{"formula": "Mo", "sg": "Im-3m", "case": "O bound to a monovacancy, vacancies in equilibrium, under 1 bar of O2, if no compound forms", "xc": "PBEsol on rescaled r2SCAN geometries", "remark": "not checked against measurements", "log10 of the oxygen solubility (atoms per host atom) at 100 °C": -4.1, "log10 of the oxygen solubility (atoms per host atom) at 400 °C": -4.0, "log10 of the oxygen solubility (atoms per host atom) at 800 °C": -3.8}
{"formula": "Ni", "sg": "Fm-3m", "case": "oxygen at an interstitial site (O_i), ferromagnetic, under 1 bar each of H2O and H2, if no compound forms", "xc": "RPBE", "remark": "this method missed its lab check on heats of solution", "log10 of the oxygen solubility (atoms per host atom) at 100 °C": -43.3, "log10 of the oxygen solubility (atoms per host atom) at 400 °C": -24.9, "log10 of the oxygen solubility (atoms per host atom) at 800 °C": -16.2}
{"formula": "TiSi2", "sg": "Fddd", "case": "oxygen at an interstitial site (O_i), under 1 bar of O2, if no compound forms", "xc": "RPBE on rescaled r2SCAN geometries", "remark": "not checked against measurements", "log10 of the oxygen solubility (atoms per host atom) at 800 °C": -2.1}
{"formula": "Ru", "sg": "P6_3/mmc", "case": "O bound to a monovacancy, vacancies in equilibrium, under 1 bar each of H2O and H2, if no compound forms", "xc": "r²SCAN", "remark": "not checked against measurements", "log10 of the oxygen solubility (atoms per host atom) at 100 °C": -52.0, "log10 of the oxygen solubility (atoms per host atom) at 400 °C": -29.6, "log10 of the oxygen solubility (atoms per host atom) at 800 °C": -19.1}